First-principles data

AlNi5 [Cmmm] was studied in hybrid DFT (HSE06), where its DOS near EF (about ±0.2 eV) equals 0.204 states/eV per atom, its spin polarization near the Fermi level equals 15.02 % and its maximum site-projected spin moment equals 0.816 μ_B.
ordered Sn0.6Ge0.2Si0.2 [R3m] ([1-100]–[0001] shear strain: +1.8%) was studied in MACE-MPA-0 (machine-learned potential) (remark: without LO-TO splitting), where its highest Γ-point phonon frequency equals 299 1/cm.